Simulation summary

We ran optB88-vdW//r2SCAN+rVV10 on tricarbonyl(trimethylenemethane)ruthenium adsorbed on a full inhibitor layer of (tert-butyl)(dimethylamino)dimethylsilane (bound by SiMe2(tBu)(NMe2) + H* → SiC6H15* + C2H7N; 0.7 per nm²) on methylated a-SiO2 (SiOCH model) with 2.8 Si-CH3 and 1.4 OH per nm² (1.45 nm² periodic slab model) (remark: not checked against measurements; one patch of a glass that a learned potential made; the slab may have a lower form) and found that its molecular adsorption energy (negative if bound) is -0.77 eV.
When the reaction Ru(tmm)(CO)3 → C7H5O3Ru* + H* (by C-H scission; Ru(tmm)(CO)3 = tricarbonyl(trimethylenemethane)ruthenium) at a full inhibitor layer of acetone (bound by acetone → C3H5O* + ½ H2; 4.4 per nm²), less one molecule per cell, on pristine Ru(0001) (1.57 nm² periodic slab model) is calculated with optB88-vdW//r2SCAN+rVV10 (remark: not checked against measurements; no path to this product was searched; the inhibitors move aside, over an unknown barrier), the reaction energy to the adsorbed products, relative to the separated reactants is -2.02 eV.
We ran r2SCAN+rVV10 on the reaction RuO3(OH)* + H2 → RuHO2(OH)2* on disordered RuO2 layer on Ru(0001), with 3.8 OH per nm² (a model of ruthenium's native oxide), carrying the product of O-H* + RuO4 → O-RuO3(OH)* (1.57 nm² periodic slab model) (remark: not checked against measurements; its electronic state is in doubt; one patch of a glass that a learned potential made; the reference surface relaxed to a lower form; the surface rearranged as it relaxed) and found that its reaction energy to the adsorbed products, relative to the separated reactants is -0.43 eV.
When dimethylbis(methylcyclopentadienyl)hafnium adsorbed on a full inhibitor layer of bis(dimethylamino)dimethylsilane (bound by SiMe2(NMe2)2 → SiC4H12N* + C2H6N*; 1.3 per nm²) on pristine W(110) (1.48 nm² supercell, gas pressure 10 Pa) is calculated with transition-state theory on rev-vdW-DF2//r2SCAN+rVV10 (remark: not checked against measurements; with estimated vibrations), the base-10 logarithm of the equilibrium fractional coverage of the intact adsorbate at 250 °C, without reactions is -9.8.
We ran HSE06-D3(BJ)//r2SCAN+rVV10 on the reaction O-H* + MoO2(acac)2 → O-MoO2(acac)* + Hacac (MoO2(acac)2 = bis(acetylacetonato)dioxomolybdenum) at a full inhibitor layer of aniline (bound by aniline + OH* → C6H6N* + H2O; 4.5 per nm²), less one molecule per cell, on amorphous Al2O3 with 7.2 OH per nm² (1.11 nm² cell) (remark: not checked against measurements; one patch of a glass that a learned potential made; the slab has a lower form) and found that its reaction energy to the adsorbed products, relative to the separated reactants is -0.48 eV and its overall energy change of reaction from isolated reactants to isolated products is 0.05 eV.
We ran transition-state theory on optB88-vdW//r2SCAN+rVV10 on the reaction O-H* + Ru(tmm)(CO)3 → O-Ru(CO)3(tmm·H)* (Ru(tmm)(CO)3 = tricarbonyl(trimethylenemethane)ruthenium) at a full inhibitor layer of ethanol (bound by EtOH + OH* → C2H5O* + H2O; 3.4 per nm²) on amorphous MoO3 with 4.1 OH per nm² (a model of molybdenum's native oxide) (1.46 nm² cell, gas at 10 Pa) (remark: not checked against measurements; from a constrained structure, not a true saddle; one patch of a glass that a learned potential made; with estimated vibrations) and found that its Arrhenius activation energy for reaction from the adsorbed state (250 °C) is 0.72 eV, its base-10 logarithm of the unimolecular rate constant from the adsorbed state in s⁻¹ at 250 °C is 6.3, its log10(k_−1/s⁻¹) for the reverse step at 250 °C is 2.1 and its log10 of the forward rate per site in s⁻¹ at 250 °C, ignoring the reverse reaction is 0.9.
We ran optB88-vdW//r2SCAN+rVV10 on the reaction [CH3O]* + Mo(cht)(CO)3 → [CH3O]Mo(cht)(CO)2* + CO (Mo(cht)(CO)3 = tricarbonyl(cycloheptatriene)molybdenum) at a full inhibitor layer of trimethoxy(propyl)silane (bound by Si(nPr)(OMe)3 → SiC5H13O2* + CH3O*; 1.7 per nm²), less one molecule per cell, on bare TiN(100) (1.78 nm² cell) (remark: not checked against measurements; a spectator ligand has slipped on or left its metal; an unconfirmed saddle) and found that its ΔETS (vs. separated reactants) is -0.64 eV and its activation barrier relative to the adsorbed state is 1.17 eV.
We ran transition-state theory on HSE06-D3(BJ)//r2SCAN+rVV10 on the reaction Mo(PhEt)2 → Mo(PhEt)* + PhEt (Mo(PhEt)2 = bis(ethylbenzene)molybdenum) on amorphous InGaZnO4 with 6.9 OH per 100 Å² of surface (1.16 nm² supercell, gas pressure 10 Pa) (remark: r2SCAN+rVV10 missed its lab check on sticking probabilities; a lower path may exist; an electron probably moves on adsorption; crowded by its periodic images; one patch of a glass that a learned potential made; the slab has a lower form) and found that its log10(r_net / s⁻¹) per site at 150 °C, competing reactions neglected is -8.9, its log10(r_net / s⁻¹) per site at 250 °C, competing reactions neglected is -6.5, its log10(r_net / s⁻¹) per site at 350 °C, competing reactions neglected is -5.6 and its log10(r_net / s⁻¹) per site at 450 °C, competing reactions neglected is -4.9.
We ran optB88-vdW//r2SCAN+rVV10 on the reaction O-H* + Ru(tmm)(CO)3 → O-Ru(CO)3(tmm·H)* (Ru(tmm)(CO)3 = tricarbonyl(trimethylenemethane)ruthenium) at a full inhibitor layer of ethanol (bound by EtOH + OH* → C2H5O* + H2O; 4.5 per nm²), less one molecule per cell, on hydroxylated m-ZrO2(-111) with 4.5 bridging OH/nm² (1.33 nm² periodic slab model) (remark: not checked against measurements; other bonds change too) and found that its reaction energy to the adsorbed products, relative to the separated reactants is -1.05 eV.
We ran HSE06-D3(BJ)//r2SCAN+rVV10 on H2 adsorbed on a-HfO2 substrate with 6.7 OH per nm² after the Ru(PhEt)(Et-chd) precursor has reacted with a surface O-H group to give bound O-Ru(PhEt)(Et-chd·H) (1.19 nm² periodic slab model) (remark: not checked against measurements; one patch of a glass that a learned potential made; the precursor's own reaction is doubtful) and found that its molecular adsorption energy (negative if bound) is -0.18 eV.
We ran optB88-vdW//r2SCAN+rVV10 on an inhibitor layer of trimethoxy(propyl)silane (bound by Si(nPr)(OMe)3 + H* → SiC5H13O2* + CH4O) on wz-CoO(0001) with 5.7 bridging OH nm⁻², as a model of the native oxide on cobalt (1.40 nm² periodic slab model) (remark: r2SCAN+rVV10 missed its lab check on layers' densities and losses; this method nearly closes the oxide's gap) and found that its full-layer coverage, until sites run out or further molecules gain over 1.0 eV less than the first is 2.8 molecules per nm².
We ran rev-vdW-DF2//r2SCAN+rVV10 on the reaction Ru(cymene)(chd·H)* + H2 → RuH(cymene)(chd·H)* + H* (with that H on an atom that held the fragment) on amorphous Si3N4 with 4.3 NH2 and 4.3 NH per nm², carrying the product of N-H* + Ru(cymene)(chd) → N-Ru(cymene)(chd·H)* (1.16 nm² periodic slab model) (remark: not checked against measurements; its edge-sharing tetrahedra may be unusually reactive; one patch of a glass that a learned potential made; the reference surface relaxed to a lower form; the slab has a lower form; the surface rearranged as it relaxed) and found that its reaction energy to the adsorbed products, relative to the separated reactants is 0.24 eV.